Simulation summary

WRh3 (No. 194), biaxially strained by +2% in the (0001) plane, cell otherwise fixed; GGA-PBE; density of states within about 0.2 eV of the Fermi level 0.794 states/eV per atom; mean in-plane stress, positive in tension 11.41 GPa
W2MoSi6 (Fmmm), +1.5% uniaxial strain along [001], other dimensions held; GGA-PBEsol; density of states within about 0.2 eV of the Fermi level 0.082 states/eV per atom; energy relative to the unstrained cell 4.503 meV/atom; uniaxial stress, positive in tension 7.059 GPa
NiCu2 (No. 139), (001) biaxial strain, ε = +1.6%; LDA (remark: doubtful); density of states within about 0.2 eV of the Fermi level 0.596 states/eV per atom
Si2GeSn (P-6m2), +2.4% biaxial strain in the (0001) plane, other dimensions held; LDA; density of states within about 0.2 eV of the Fermi level 0.134 states/eV per atom; energy relative to the unstrained cell 14.37 meV/atom; mean in-plane stress, positive in tension 3.843 GPa
Ag2CuSn (No. 31), (100) biaxial strain, ε = -0.8%; GGA-PBEsol; density of states within about 0.2 eV of the Fermi level 0.263 states/eV per atom; energy relative to the unstrained cell 0.917 meV/atom; mean in-plane stress, positive in tension -1.141 GPa
SnSi3Ge4 (No. 156), (11-20) biaxial strain, ε = +0.5%; GGA-PBE; density of states within about 0.2 eV of the Fermi level 0.028 states/eV per atom
Ag2CuIn (No. 156), [11-20]–[0001] shear strain: +6.75%; r2SCAN+rVV10; density of states within about 0.2 eV of the Fermi level 0.264 states/eV per atom; mean Fermi velocity 10.54 10⁵ m/s
PtNiAl3 (No. 156), at 12 GPa; GGA-PBEsol; density of states within about 0.2 eV of the Fermi level 0.199 states/eV per atom
TiTaMo4 (No. 10), biaxially strained by +1.5% in the (001) plane, cell otherwise fixed; LAK; density of states within about 0.2 eV of the Fermi level 0.807 states/eV per atom
Pt6InBi (No. 123); vdW-DF-cx; density of states within about 0.2 eV of the Fermi level 0.448 states/eV per atom
Mo2Rh2Cu (I4mm); GGA-PBE; density of states within about 0.2 eV of the Fermi level 0.802 states/eV per atom
Heusler TiCo2Mn (Fm-3m); GGA-PBE; density of states within about 0.2 eV of the Fermi level 0.490 states/eV per atom; largest spin moment on one atom 3.121 μB
Pd4GeSi3 (No. 146); GGA-PBE; density of states within about 0.2 eV of the Fermi level 0.291 states/eV per atom
hcp Cd (P63/mmc), +2.25% uniaxial strain along [11-20], other dimensions held; GGA-PBE; density of states within about 0.2 eV of the Fermi level 0.321 states/eV per atom; mean Fermi velocity 11.82 10⁵ m/s; energy relative to the unstrained cell 1.960 meV/atom; uniaxial stress, positive in tension 1.173 GPa
Ni3Fe (No. 12), (001) biaxial strain, ε = +0.5%; revPBE; density of states within about 0.2 eV of the Fermi level 1.257 states/eV per atom; mean Fermi velocity 2.494 10⁵ m/s; spin polarisation near the Fermi level -74.22 %; largest spin moment on one atom 2.863 μB; energy relative to the unstrained cell 0.308 meV/atom; mean in-plane stress, positive in tension 0.988 GPa [observed: unstrained Ni3Fe (Cu3Au type (L1_2), Pm-3m): ordered moment = 2.97 μB (for Fe, 298 K, neutron diffraction and magnetization)]
Y (No. 229), at 6 GPa; GGA-PBEsol; density of states within about 0.2 eV of the Fermi level 2.281 states/eV per atom; mean Fermi velocity 2.975 10⁵ m/s; enthalpy relative to the hcp structure 125.5 meV/atom